Computed values

Cr9Te (space group No. 123) by r2SCAN+rVV10 => ρ 6.65 g/cm^3, decomposition energy (negative if stable) 241 meV atom⁻¹, crystal binding energy relative to isolated atoms 3.46 eV/atom, DOS at EF 0.30 per eV per atom
ZnNiTiO(PO4)2 (space group No. 62) by r2SCAN+U => ρ 3.84 g/cm^3, decomposition energy (negative if stable) 44 meV atom⁻¹
In2Ga3N5 (space group No. 36) by r2SCAN => ρ 6.55 g/cm^3, decomposition energy (negative if stable) 20 meV atom⁻¹, crystal binding energy relative to isolated atoms 4.14 eV/atom
HfInBiSe (space group No. 15) by r2SCAN+rVV10 => ρ 9.46 g/cm^3, decomposition energy (negative if stable) 46 meV atom⁻¹, crystal binding energy relative to isolated atoms 4.31 eV/atom, DOS at EF 0.17 per eV per atom
ScNb2Se (space group P4/nmm) by r2SCAN => ρ 6.41 g/cm^3, crystal binding energy relative to isolated atoms 5.59 eV/atom, DOS at EF 0.878 per eV per atom
Na3Zr2ClO6 (space group No. 8) by r2SCAN => ρ 3.62 g/cm^3, decomposition energy (negative if stable) 197 meV atom⁻¹, crystal binding energy relative to isolated atoms 5.24 eV/atom
Fe5B12N12Se5 (space group P-1) by r2SCAN => ρ 3.54 g/cm^3, decomposition energy (negative if stable) 28 meV atom⁻¹, crystal binding energy relative to isolated atoms 6.00 eV/atom
MgSiO3 (space group No. 2) by r2SCAN => ρ 3.32 g/cm^3, decomposition energy (negative if stable) 20 meV atom⁻¹, crystal binding energy relative to isolated atoms 6.03 eV/atom; vs expt.: MgSiO3 (orthorhombic): density 3.198 g/cm³ (single crystal, 298 K, X-ray density)
Ca4SiO2 (space group C2/m) by r2SCAN => ρ 2.74 g/cm^3, decomposition energy (negative if stable) 44 meV atom⁻¹, crystal binding energy relative to isolated atoms 4.72 eV/atom
BiVSiO6 (space group P-1) by r2SCAN+rVV10 => ρ 5.08 g/cm^3, decomposition energy (negative if stable) 163 meV atom⁻¹, crystal binding energy relative to isolated atoms 5.57 eV/atom
TiWB2 (space group I41md) by r2SCAN => ρ 10.27 g/cm^3, crystal binding energy relative to isolated atoms 7.07 eV/atom, DOS at EF 0.21 per eV per atom
BiTaSe4 (space group No. 2) by r2SCAN+rVV10 => ρ 7.26 g/cm^3, crystal binding energy relative to isolated atoms 4.25 eV/atom
MoSbO4 (space group No. 9) by r2SCAN+U => ρ 5.81 g/cm^3, decomposition energy (negative if stable) 42 meV atom⁻¹
ZrCo2Ag (space group No. 143) by r2SCAN => ρ 8.83 g/cm^3, decomposition energy (negative if stable) 80 meV atom⁻¹, crystal binding energy relative to isolated atoms 4.61 eV/atom, DOS at EF 0.65 per eV per atom
MgAl2SiN4 (space group No. 31) by r2SCAN => ρ 3.21 g/cm^3, decomposition energy (negative if stable) 4 meV atom⁻¹, crystal binding energy relative to isolated atoms 5.59 eV/atom
NiGe3 (space group P-3m1) by r2SCAN => ρ 6.31 g/cm^3, decomposition energy (negative if stable) 63 meV atom⁻¹, crystal binding energy relative to isolated atoms 4.14 eV/atom, DOS at EF 0.20 per eV per atom